Compound, Space group, Theory, Result, experimental value
ordered W0.25Mo0.75B, #44, r2SCAN, plasma frequency 5.56 eV; rms Fermi velocity 6.27 ×10⁵ m/s; resistivity times mean free path 10.6 ×10⁻¹⁶ Ω m²; lowest plasma frequency 4.74 eV; highest plasma frequency 5.96 eV; resistivity times mean free path along best axis 9.16 ×10⁻¹⁶ Ω m², -
Ti5Si, #155, r2SCAN, bulk modulus 129 GPa, -
low-temperature germanium disulfide, #43, GW (G0W0@r2SCAN), theoretical band gap 4.2 eV, GeS2 (amorphous): optical gap = 3.15 eV
Zr3Te4, P63/m, r2SCAN+rVV10, theoretical band gap with spin-orbit coupling 0.00 eV, -